Simulation summary

When Pd(001) on Al2O3(11−20) (corundum structure) is calculated with r²SCAN+rVV10, the interlayer distance at the interface is 1.65 Å.

When Rh(001) on MgSiN2(100) (β-NaFeO2 structure) is calculated with r²SCAN+rVV10, the interlayer distance at the interface is 1.69 Å.

When Cr(110) on ThO<sub>2</sub>(110) is calculated with r²SCAN+rVV10, the interlayer distance at the interface is 1.91 Å.

When Pt(001) on GaPO4(01−12) (berlinite structure) is calculated with r²SCAN+rVV10, the interlayer distance at the interface is 1.78 Å.

We ran r²SCAN+rVV10 on Au(001) on α-cristobalite-structured SiO<sub>2</sub>(101) and found that its interlayer distance at the interface is 2.54 Å.

We ran r²SCAN+rVV10 on Rh(111) on BaO(110) and found that its interlayer distance at the interface is 2.22 Å.

When Y(0001) on Ta<sub>2</sub>O<sub>5</sub>(111) is calculated with r²SCAN+rVV10, the interlayer distance at the interface is 0.62 Å.

When Os(0001) on Nb2O5(110) (B-type pentoxide structure) is calculated with r²SCAN+rVV10, the interlayer distance at the interface is 2.13 Å.

When Ti(0001) on YB<sub>2</sub>(10−11) is calculated with r²SCAN+rVV10, the interlayer distance at the interface is 1.89 Å.

When Hf(0001) on YVO<sub>4</sub>(110) is calculated with r²SCAN+rVV10 (remark: the interface didn't stay intact), the interlayer distance at the interface is 0.89 Å.

We ran r²SCAN+rVV10 on Ti(0001) on KBr(110) (rock salt structure) and found that its interlayer distance at the interface is 2.16 Å.

When Pt(111) on La-terminated La<sub>2</sub>SiO<sub>5</sub>(010) is calculated with r²SCAN+rVV10, the interlayer distance at the interface is 2.34 Å.

We ran r²SCAN+rVV10 on Cu(111) on Zr-terminated CaZrO<sub>3</sub>(010) and found that its interlayer distance at the interface is 2.00 Å.

When Li(110) on PtCoO2(11−20) (delafossite structure) is calculated with r²SCAN+rVV10, the interlayer distance at the interface is 0.99 Å.

We ran r²SCAN+rVV10 on Fe(110) on Ti-terminated CaTiO<sub>3</sub>(010) and found that its interlayer distance at the interface is 1.56 Å.

When Ni(001) on Al2O3(01−12) (corundum structure) is calculated with r²SCAN+rVV10, the interlayer distance at the interface is 1.96 Å.